First-principles data

La4SiSb (C2/c, #15); r2SCAN; Vzz(Si) 5.13 ×10²¹ V/m²; quadrupole asymmetry parameter for silicon 0.26; Vzz(Sb) 6.24 ×10²¹ V/m²; quadrupole asymmetry parameter for antimony 0.40; Sb quadrupolar coupling constant CQ (absolute value) 82.0 MHz; maximum antimony nuclear quadrupole resonance (NQR) frequency 23.9 MHz
Na3La2PaS6 (C2/m, #12); r2SCAN; D(EF) with spin-orbit interaction 0.56 per eV per atom
tantalum diselenide (P-6m2, #187); r2SCAN+rVV10; average Bader charge of Ta 1.64 e; average Bader charge of Se -0.82 e
SrYAgTe3 (Cmcm); r2SCAN+rVV10; centroid of the occupied Te 5p PDOS (E_VBM = 0) -2.36 eV